DFT results

With r2SCAN+D3(BJ), we obtain for MoPt3Se6Te2 in Pmm2 a formation enthalpy of -0.13 eV/atom. With PET-OMat-S (machine-learned potential), we obtain for Al4RuCr3 in P4/mmm (remark: without LO-TO splitting) a top zone-centre optical mode of 355 cm-1. Calculations on Co7Nb6 in R-3m (on the lattice of Nb6Pd7) with HSE yield an electronic density of states near the Fermi level (within about 0.4 eV) of 0.556 states/eV per atom, a spin polarization around the Fermi energy of 15.84 % and a max. atomic spin moment m_s of 2.428 Bohr magnetons. With r²SCAN, we obtain for Cs2Rb2TeSe in P21/m a hole effective mass m_h* harmonically averaged over directions of 3.190 m_e and a relative energy vs. Imma ordering of -0.377 meV atom⁻¹. With OFR2, we obtain for MnCaF6 in P312 a net magnetic moment μ of 0.38 Bohr magnetons per atom. With HSE06+D3, we obtain for Hf4SnS9Se in P3m1 a m_e* of 0.55 m_e. With r²SCAN, we obtain for CdScPS in R3m a m_e* of 0.27 m_e. With SevenNet-l3i5 (machine-learned potential), we obtain for Sn3SeS3Te2 in P3m1 (remark: doubtful: it includes the strain energy of another functional's geometry) a formation enthalpy of -0.25 eV/atom. Calculations on VTiHf2O8 in C2/m with r²SCAN yield a calculated energy band gap of 0.64 eV. With GGA-PBEsol, we obtain for ordered Mg0.5Cd0.5S0.75Se0.25 in R3m a cell volume per atom of 24.5 Å³ per atom. With HSE, we obtain for Nb6ON5 in I4/mmm a calculated energy band gap of 0.00 eV. Calculations on NiTaGe in Imm2 with SevenNet-0 (machine-learned potential) yield a formation enthalpy of -0.39 eV/atom. With r2SCAN+SOC, we obtain for Ba4Zn6AlTlSn8 in I-42m a calculated energy band gap of 0.00 eV. With GGA-PBEsol, we obtain for ordered Mg0.8Hg0.2Se in I4/mmm an electronic density of states near the Fermi level (within about 0.2 eV) of 0.088 states/eV per atom. Calculations on In4Mn4WCr3Mo4 in P-43m with r²SCAN (remark: doubtful) yield a cell volume per atom of 16.5 Å³ per atom. With r²SCAN, we obtain for Pb7S5Se2 in C2/m a formation enthalpy of -0.68 eV/atom. Calculations on Ni6MnMo in P-6m2 with HSE (remark: doubtful: the cell isn't fully relaxed) yield a calculated energy band gap of 0.00 eV. Calculations on SnY4SbS2 in P2/m with r²SCAN yield a minimum distance from S to its nearest neighbors of 2.875 angstrom and a maximum first-shell bond length around sulfur of 2.905 angstrom. Calculations on Al5Ni4Pt in P4/m (-1% biaxial strain in the (001) plane) with GGA-PBEsol yield a cell volume per atom of 12.2 Å³ per atom. Calculations on Sr2GeS3 in C2/c with WC yield a hole effective mass m_h* harmonically averaged over directions of 1.012 m_e. Calculations on Ti4O5 in I4/m (+1% biaxial strain in the (001) plane) with HSE12s yield an electronic density of states near the Fermi level (within about 0.2 eV) of 0.213 states/eV per atom, a strain energy of 2.989 meV atom⁻¹ and a mean in-plane normal stress in the tension-positive convention of 4.850 GPa. With GGA-PBEsol, we obtain for Ni2Cu in Immm a formation enthalpy of 0.04 eV/atom. With DFT-LDA, we obtain for ordered GaTe0.5Se0.5 in P6_3mc a cell volume per atom of 26.1 Å³ per atom. Calculations on GeSi6C in Amm2 (-1.5% uniaxial strain along [001]) with GGA-PBEsol yield a cell volume per atom of 17.5 Å³ per atom.